According to MACE-MPA-0 (machine-learned potential), a bismuth-for-sulfur substitution in Ag2HgSnS2Te2 [C2, No. 5] (1 out of 8) has a substitution energy of 0.98 eV. At the HSE level, Ti substituting for Ta in Zr2TaMoC4 [P1] (1 in 4) (remark: doubtful: the cell isn't fully relaxed) shows a substitution energy of -0.49 eV. At the r2SCAN+rVV10 level, a platinum-for-aluminum substitution in cubic AlSb (1 out of 27) (remark: doubtful) shows a substitution energy of 1.42 eV. According to SOGGA, a calcium-for-barium substitution (site 2 of 2) in nine-layer rhombohedral BaRuO3 (1 out of 6) (remark: doubtful: it includes the strain energy of another functional's geometry) has a substitution energy of 0.85 eV. At the r²SCAN level, a tellurium-for-arsenic substitution in Ga6P4AsSb [Pm, No. 6] (1 out of 4) (remark: doubtful) shows a substitution energy of 1.32 eV. According to r2SCAN+D3(BJ)-ATM, P substituting for O in IrO2 [Pa-3] (1 in 16) has a substitution energy of 1.83 eV. At the HSE level, In substituting for Ge in ZrGeO4 [C2/c] (1 in 4) (remark: doubtful: it includes the strain energy of another functional's geometry) shows a substitution energy of 3.80 eV. At the PET-OMat-S (machine-learned potential) level, a phosphorus-for-carbon substitution in Mn2ZnC [R-3m, No. 166] (1 out of 7) shows a substitution energy of 0.62 eV. At the optPBE-vdW level, a bismuth-for-hafnium substitution in HfPtSi [Pnma, No. 62] (1 out of 8) shows a substitution energy of 4.33 eV. According to r²SCAN, a tungsten-for-silver substitution in AgGaTe2 [I-42d, No. 122] (1 out of 8) has a substitution energy of 4.16 eV. According to r²SCAN, Ta substituting for Nb (site 1 of 2) in Nb4ZnAlC2 [P-6m2] (1 in 16) has a substitution energy of 0.01 eV. According to HSE, a zirconium-for-scandium substitution (site 2 of 3) in Sc8C5 [C2/m, No. 12] (1 out of 16) has a substitution energy of -0.10 eV. At the HSE level, Mg substituting for Zn in BaIrNiZn [R3m] (1 in 8) shows a substitution energy of 0.55 eV. At the SevenNet-0 (machine-learned potential) level, an iron-for-tin substitution in CsRbSnI6 [F-43m, No. 216] (1 out of 4) shows a substitution energy of 1.41 eV. At the HSE06+D3(BJ) level, a cadmium-for-indium substitution in InGa5S6 [P3m1, No. 156] (1 out of 4) (remark: doubtful: it includes the strain energy of another functional's geometry) shows a substitution energy of 1.53 eV. At the HSE level, a phosphorus-for-arsenic substitution in VMn2As [Fm-3m, No. 225] (1 out of 8) shows a substitution energy of -0.96 eV.